Computed values

We ran PBEsol on Ti2Ge in #140 and found that its N(E) within ~0.4 eV of E_F is 0.664 states/eV per atom.
When Zr4NbC5 in #139 is calculated with PBEsol+DMFT, the largest long-lived d-shell local moment in the paramagnetic state is 0.000 μB and the maximum equal-time d-shell moment is 1.645 μB.
When a Pb substitutional on Ge (PbGe) (site 2 of 2) in SnGeTe2 in #6 (1 in every 8 substituted) is calculated with r²SCAN, the substitution energy is -0.9 eV.
We ran BLYP on D022 VPd3 in I4/mmm (remark: not the ground state) and found that its N(E) within ~0.2 eV of E_F is 0.978 states/eV per atom, its Fermi velocity averaged over the Fermi surface is 2.750 10⁵ m/s, its near-E_F spin polarization is 48.71 % and its largest local spin magnetic moment μ_spin is 1.293 μB.
We ran LDA on a neutral Ga interstitial in GaBPSb in P3m1 (36-atom cell, from the pure elements) (remark: doubtful: it includes the strain energy of another functional's geometry) and found that its energy of formation is 2.9 eV.
We ran HSE06 on UAu2Al2 in #67 (remark: not the ground state) and found that its net spin moment is 0.6 μB/atom.
When a neutral Bi-on-Te antisite (site 2 of 2) in Ag5BiTe6 in C2/m (36-atom cell, from the pure elements) is calculated with r²SCAN (remark: doubtful: the cells may differ in a second way, such as a distortion that only some of them made, so their differences needn't come from the stated change), the energy of formation is 0.4 eV.
We ran PBEsol on ZnHfN2 in #43 (remark: doubtful: it relaxed to a cell whose proportions differ from the given one's by over 8%) and found that its volume is 13 Å3/atom.
When the (010) surface of Mn2HfWO8 in Cmmm (10.5 Å film) is calculated with r²SCAN+rVV10 (remark: not the ground state), the IP is 6.1 eV.
When Ca2MgTeS2 in #71 is calculated with HSE06 (remark: doubtful: the cell and its end members may not have kept one structure), the excess enthalpy over a mechanical mixture of Immm Ca2MgS3 and Immm Ca2MgTe3 is 66.36 meV per atom.
When the (100) surface of MnCo in Pmma (9.7 Å film) is calculated with PBEsol+DMFT, the largest long-lived d-shell local moment in the paramagnetic state is 1.664 μB, the maximum equal-time d-shell moment is 2.630 μB and the quasiparticle mass enhancement is 2.103.
When the (100) surface of BaMg2As2 in I4/mmm (4.3 Å film) is calculated with HSE06, the calculated lowest direct bandgap is 1.777 eV.